MgSc4Cl in P-6m2 was studied in r²SCAN+rVV10, where its ρ equals 2.94 g/cc, its decomposition energy (negative if stable) equals 100 meV/atom, its cohesive energy E_c equals 3.82 eV/atom and its electronic density of states at the Fermi level N(E_F) equals 0.82 per eV per atom.

Within r²SCAN+rVV10, MoHg7As6P6O in P1 is found to have a ΔE_f of 0.06 eV/atom.

Au4Hf5 in I4/mmm was studied in r2SCAN meta-GGA, where its ρ equals 15.75 g/cc, its decomposition energy (negative if stable) equals 61 meV/atom, its cohesive energy E_c equals 5.54 eV/atom and its electronic density of states at the Fermi level N(E_F) equals 0.63 per eV per atom.

Within r²SCAN+U, CuCo7TeO32S7 in P1 is found to have a ΔE_f of -1.45 eV/atom.